crystal & space group & case & method & remark & result \\
\hline
NiIr₅ & Pmmn, orthorhombic & - & DFT (r2SCAN) & - & density ρ 20.62 g cm⁻³; formation energy with respect to competing phases 38 meV/atom; energy of cohesion 6.68 eV/atom; electronic DOS g(EF) 1.17 per eV per atom \\
ZrGe2N4 & P4122 & - & DFT (r2SCAN) & - & enthalpy of formation -0.46 eV/atom \\
GdIn₃O₆ & P2₁/c, monoclinic & - & DFT (r2SCAN) & the magnetic order is undecided & magnetization M 0.00 μ_B/atom \\
PdPS & Pbcn & (100) surface & r²SCAN+rVV10 & - & ionisation energy 5.89 eV \\